Simulation summary

According to r2SCAN meta-GGA, A15 V$_3$Sb has an enthalpy of formation of -0.27 eV/atom.